Computed values

## Pb5Se4Te (C2/m), (100) surface, 6.3 Å film
DFT (PBEsol) results
γ_surf: 0.5 J m-2

## monoclinic TiWO4 (Pc, No. 7)
DFT (PBEsol) results
density of states within about 0.4 eV of the Fermi energy: 0.457 states/eV per atom

## trigonal NbBiCl (P3m1, No. 156), freestanding sheet, 2-layer
DFT (PBEsol) results
calculated band gap: 0.0 eV

## sphalerite (ZnS), chlorine substitutional on sulfur (ClS), site fraction 1/16
DFT (PBEsol) results
substitution energy: 1.7 eV

## KTiPBr (R3m)
DFT-LDA results
remark: doubtful: it includes the strain energy of another functional's geometry
ΔHf: -1.1 eV/atom

## monoclinic HfNbS4 (P2/m, No. 10), freestanding sheet, 1L
PBE+D3(BJ) results
density of states within about 0.2 eV of the Fermi energy: 0.413 states/eV per atom

## rhombohedral Ta2C(10-11) slab (R-3m, No. 166), film thickness 13.2 Å
DFT (PBEsol) results
remark: doubtful: the cells may differ in a second way, such as a distortion that only some of them made, so their differences needn't come from the stated change
average nearest-neighbor distance: 2.130 Å
slab thickness between the outermost nuclei: 10.64 Å
shortest interatomic distance: 2.111 Å

## ThCr2Si2-type BaZn2P2(101) slab, film thickness 3.8 Å
DFT (PBEsol) results
γ_surf: 0.7 J m-2

## monoclinic Al5InP6(010) slab (Cm, No. 8), film thickness 11.7 Å
hybrid DFT (HSE06) results
ionization potential: 6.1 eV

## K3Ta2NbO9 (P4/mmm), neutral Ta vacancy, 30-atom cell
DFT (PBEsol) results
average outward relaxation of the first-neighbor shell around the defect: 0.077 Å
maximum host-atom displacement Δr_max: 0.131 Å

## monoclinic HfZrN2 (C2/m, No. 12)
DFT (PBE) results
ΔHf: -1.8 eV/atom

## orthorhombic BaSrSi4 (C2221, No. 20)
r2SCAN+rVV10 results
volume per atom: 24 A^3/atom

## CsRb6Na5O12 (Pmm2)
WC results
orientationally averaged effective hole mass (harmonic average): 4.229 mₑ

## wurtzite GaN, tantalum substitutional on gallium (TaGa), +0.75% (0001) epitaxial strain, dopant fraction 1/18
DFT (PBE) results
remark: doubtful: the moment doesn't fit the electron count, so bands are partly filled on this k-mesh
calculated largest energy gap near the Fermi level: 1.745 eV
calculated energy separation between the highest filled and lowest empty states: 0.000 eV
measured: undoped GaN (2H, P63mc): band gap 3.5 eV (2 K, gap at Gamma)

## MgZn3O4 (Cm), (010) surface, 6.5 Å film
PBE0@PBE results
ionization potential: 7.8 eV

## hexagonal WTiSe2Te2 (P-6m2, No. 187)
DFT (PBE) results
density of states within about 0.4 eV of the Fermi energy: 0.494 states/eV per atom

## GaAl4P5 (I-4), Si substituting for P (next to 4 Al), 1 in 15
DFT (PBEsol) results
substitution energy: 2.7 eV

## orthorhombic TaNbSb2(010) slab (Imm2, No. 44), film thickness 11.1 Å
PET-OMAD-S (machine-learned potential) results
γ_surf: 1.8 J m-2

## rhombohedral LaOF(0001) slab, film thickness 20.1 Å
r2SCAN+rVV10 results
ionization potential: 5.8 eV

## hexagonal ZrNbN2 (P-6m2, No. 187)
DFT (PBE) results
lattice parameter a: 3.070 Å
unit-cell parameter c: 5.572 Å
crystallographic density Dx: 7.748 g/cm3
average nearest-neighbor distance: 2.236 Å
shortest interatomic distance: 2.217 Å

## orthorhombic FeAs2 (Pnnm, No. 58)
DFT (PBEsol) results
calculated band gap: 0.2 eV
measured: band gap 0.2 eV (marcasite/loellingite type, 300 to 550 K, thermal gap, from slope Eg/2kT, resistivity vs temperature)

## orthorhombic In2O3 (Pbcn, No. 60)
DFT-LDA results
calculated band gap: 0.6 eV
measured: In2O3 (bixbyite, Ia-3): band gap 2.7 eV (indirect, from optical absorption, approximate)

## PtCu3 (C2/m), (010) surface, 4.1 Å film
MEAM (force field) results
γ_surf: 1.6 J m-2

## monoclinic La2GeI2 (C2/m, No. 12)
PBE+D3(BJ) results
compression modulus: 24 GPa

## orthorhombic GeSiO4(100) slab (Pmn21, No. 31), film thickness 8.3 Å
PBE+D3(BJ) results
ionization potential: 6.7 eV

## α-Ge(111) slab, 6.7 Å film with H-terminated surfaces
DFT (PBE) results
centre-to-centre vertical distance between the film's highest and lowest atoms other than hydrogen: 4.045 Å
smallest separation between two non-hydrogen atoms: 2.474 Å

## FeB-type TiSi(100) slab (Pnma, No. 62), film thickness 9.8 Å
rev-vdW-DF2 results
work function φ: 3.1 eV

## ullmannite-type NiSbSe, neutral missing antimony atom (VSb), supercell of 24 atoms
DFT (PBEsol) results
average outward relaxation of the first-neighbor shell around the defect: 0.062 Å
maximum host-atom displacement Δr_max: 0.111 Å

## orthorhombic CuSn4(110) slab (Ccce, No. 68), film thickness 5.6 Å
DFT (r2SCAN) results
density of states within about 0.2 eV of the Fermi energy: 0.373 states/eV per atom

## cubic Rb2KFeF6 (Fm-3m, No. 225)
DFT (PBE) results
largest single-site spin moment (m_max): 4.299 μ_B

## orthorhombic Sr2Ni2SiGe (Pmm2, No. 25), neutral missing germanium atom (VGe), pure-element reservoirs, 24-atom supercell
SevenNet-0 (machine-learned potential) results
formation enthalpy: 2.0 eV

## C14 HfAl2(10-10) slab, film thickness 13.5 Å
DFT (r2SCAN) results
work function φ: 3.9 eV